## Cd2PbSSe2 [I-4m2]
r2SCAN results
remark: doubtful: the cell is unstable against strain in DFT
elastic constant C11: 62.83 GPa
elastic constant C12: 31.05 GPa
elastic constant C13: 43.95 GPa
elastic constant C33: 59.98 GPa
elastic constant C44: -89.83 GPa

## Sc2GaN3 [C2/m]
r2SCAN results
remark: doubtful: it includes the strain energy of another functional's geometry
energy relative to the Immm order: -0.431 meV/atom

## SnReS2Se2 [P3m1], (0001) biaxial strain, ε = +0.5%
r2SCAN results
density of states within about 0.2 eV of the Fermi level: 0.365 states/eV per atom

## VMn2Al [P4/mmm]
MACE-MPA-0 (machine-learned potential) results
volume: 12.3 Å³/atom

## Sb2Te [P4/nmm]
r2SCAN+D3(BJ) results
density of states within about 0.2 eV of the Fermi level: 0.455 states/eV per atom

## hexagonal close-packed Ir
PBEsol results
density of states within about 0.2 eV of the Fermi level: 1.154 states/eV per atom
mean Fermi velocity: 5.381 10⁵ m/s

## ordered Mg0.625Cd0.375S [P-42m]
PBEsol results
mean electron mass: 0.22 m_e

## FeNiO2 [P4/mmm], (001) biaxial strain, ε = -0.75%
MACE-MPA-0 (machine-learned potential) results
energy relative to the unstrained cell: 0.945 meV/atom
mean in-plane stress, positive in tension: -2.016 GPa

## ordered Ba0.5Sr0.5HfO3 [Fm-3m]
PBE results
Poisson's ratio (Hill average): 0.235
longitudinal speed of sound in a polycrystal: 6.169 km/s
transverse speed of sound in a polycrystal: 3.630 km/s
elastic Debye temperature: 490.4 K

## TaVCSi [R3m], (0001) biaxial strain, ε = +1.5%
PBE results
lattice constant a: 3.086 Å
lattice constant c: 19.16 Å
density: 8.573 g/cm³
mean distance to the nearest neighbour: 2.237 Å
shortest distance from Si to its first shell of neighbours: 2.670 Å
longest distance from Si to its first shell of neighbours: 3.086 Å

## NiAg2In [P3m1], pressurized to 6 GPa
PBE results
density of states within about 0.2 eV of the Fermi level: 0.510 states/eV per atom
mean Fermi velocity: 5.633 10⁵ m/s

## 2H-Si0.5Ge0.5
PBEsol results
longitudinal speed of sound in a polycrystal: 6.321 km/s
transverse speed of sound in a polycrystal: 3.803 km/s
elastic Debye temperature: 452.4 K

## ordered In0.5Ga0.5Sb [P3m1]
MACE-MPA-0 (machine-learned potential) results
energy of formation: -0.13 eV/atom

## ordered Ga1.5Al0.5O3 [R3], (0001) biaxial strain, ε = +1%
PBE results
strain normal to the (0001) plane: -0.646 %

## YNiSb [F-43m]
SevenNet-l3i5+D3(BJ) (machine-learned potential) results
longitudinal speed of sound in a polycrystal: 4.715 km/s
transverse speed of sound in a polycrystal: 2.295 km/s
elastic Debye temperature: 279.4 K

## TiRhAl2 [R-3m]
PET-OMat-S (machine-learned potential) results
elastic constant C44: 42.31 GPa
Poisson's ratio (Hill average): 0.346
longitudinal speed of sound in a polycrystal: 5.583 km/s
transverse speed of sound in a polycrystal: 2.710 km/s
elastic Debye temperature: 363.8 K